1. FeCoTe₂, 2D form, isotropic in-plane strain of +1.5%: MACE-MPA-0 (machine-learned potential) energy relative to the unstrained cell 2.176 meV/atom, mean in-plane stress, positive in tension 0.655 N/m
2. cubic Cs3Sb (Fm-3m), +2.4% uniaxial strain along [110], other dimensions held: DFT (PBEsol) energy relative to the unstrained cell 1.785 meV/atom, uniaxial stress, positive in tension 0.519 GPa